DFT results

According to r²SCAN+rVV10, a (001)-oriented monoclinic Rb4Bi2Si2O13C2 surface [C2, monoclinic] (against: Si) has a semilocal ionisation energy of 4.42 eV and a semilocal electron affinity of 0.28 eV. According to r²SCAN+rVV10, the (001) surface of PbO [P4/ncc] has a semilocal ionisation energy of 4.28 eV and a semilocal electron affinity of 2.19 eV. According to r²SCAN+rVV10, a (100)-oriented monoclinic Nb3TlO8 surface [C2/m, monoclinic] (against: water) has a semilocal ionisation energy of 6.11 eV and a semilocal electron affinity of 3.52 eV. At the r²SCAN+rVV10 level, the (010) surface of GaOCl [Pca21] (against: GaAs) shows a semilocal ionisation energy of 8.34 eV and a semilocal electron affinity of 5.13 eV. At the r²SCAN+rVV10 level, the (001) surface of Bi6NbO8Cl7 [P21/m] shows a semilocal ionisation energy of 7.57 eV and a semilocal electron affinity of 5.64 eV. According to r²SCAN+rVV10, a (001)-oriented monoclinic InCd3LiS5 surface [Pm, monoclinic] has a semilocal ionisation energy of 6.64 eV and a semilocal electron affinity of 5.28 eV. According to r²SCAN+rVV10, a (001)-oriented tetragonal GeMoO5 surface [P4/n, tetragonal] has a semilocal ionisation energy of 8.99 eV and a semilocal electron affinity of 6.16 eV. According to r2SCAN meta-GGA, a (01-15)-oriented rhombohedral BaTh2C2N6 surface [R-3m, rhombohedral] has a semilocal ionisation energy of 3.64 eV and a semilocal electron affinity of 1.33 eV. According to r2SCAN meta-GGA, the (100) surface of Tb2GaAlO6 [P21/c] (against: GaN) (remark: 4f levels left out) has a semilocal ionisation energy of 6.84 eV and a semilocal electron affinity of 0.96 eV. According to r²SCAN+rVV10, the (001) surface of Bi2ZnTiMoO9 [C2] has a semilocal ionisation energy of 7.37 eV and a semilocal electron affinity of 5.05 eV. At the r²SCAN+U+rVV10 level, a (001)-oriented triclinic Mo4Ni3O15 surface [P-1, triclinic] shows a semilocal ionisation energy of 8.65 eV and a semilocal electron affinity of 6.10 eV. At the r²SCAN+rVV10 level, a (010)-oriented monoclinic VZrGaBi2O9 surface [Cm, monoclinic] shows a semilocal ionisation energy of 9.67 eV and a semilocal electron affinity of 8.11 eV. At the r²SCAN+rVV10 level, a (010)-oriented orthorhombic Cd5ZnS6HCl surface [Pmn21, orthorhombic] shows a semilocal ionisation energy of 7.18 eV and a semilocal electron affinity of 5.36 eV. At the r²SCAN+rVV10 level, a (001)-oriented triclinic Mg3Si4O12 surface [P-1, triclinic] shows a semilocal ionisation energy of 7.86 eV and a semilocal electron affinity of 3.96 eV. At the r2SCAN meta-GGA level, a (010)-oriented monoclinic TaMg2YO6 surface [Pc, monoclinic] (against: SiC) shows a semilocal ionisation energy of 7.44 eV and a semilocal electron affinity of 2.58 eV. According to r²SCAN+rVV10, the (010) surface of TlErZnS3 [Cmcm] (remark: 4f levels left out) has a semilocal ionisation energy of 4.75 eV and a semilocal electron affinity of 2.10 eV. According to r²SCAN+rVV10, a (110)-oriented tetragonal potassium metagallate surface [I-42d, tetragonal] (against: CdTe) has a semilocal ionisation energy of 5.93 eV and a semilocal electron affinity of 2.31 eV. According to r²SCAN+rVV10, a (110)-oriented triclinic Cd4GeSi3SbAs7 surface [P1, triclinic] (against: TiO2) has a semilocal ionisation energy of 5.04 eV and a semilocal electron affinity of 4.33 eV. According to r²SCAN+rVV10, a (010)-oriented orthorhombic InClF2 surface [Cmcm, orthorhombic] has a semilocal ionisation energy of 8.46 eV and a semilocal electron affinity of 6.06 eV. At the r²SCAN+rVV10 level, a (001)-oriented monoclinic K2SeS4 surface [C2, monoclinic] shows a semilocal ionisation energy of 5.12 eV and a semilocal electron affinity of 3.30 eV. According to r²SCAN+rVV10, a (11-20)-oriented trigonal scandium tellurate surface [P321, trigonal] (remark: from the mean of two faces 0.8 eV apart) has a semilocal ionisation energy of 7.17 eV and a semilocal electron affinity of 3.44 eV. According to r2SCAN meta-GGA, a (11-20)-oriented rhombohedral K9Rb3SiTe3F10 surface [R32, rhombohedral] has a semilocal ionisation energy of 2.64 eV and a semilocal electron affinity of -0.39 eV. According to r²SCAN+U+rVV10, a (001)-oriented monoclinic Tc2W2O13 surface [C2, monoclinic] has a semilocal ionisation energy of 8.50 eV and a semilocal electron affinity of 5.78 eV. At the r²SCAN+rVV10 level, a (100)-oriented orthorhombic Cr2LiNaO7 surface [Cmcm, orthorhombic] (remark: the crystal distorts in a learned potential) shows a semilocal ionisation energy of 8.79 eV and a semilocal electron affinity of 6.18 eV.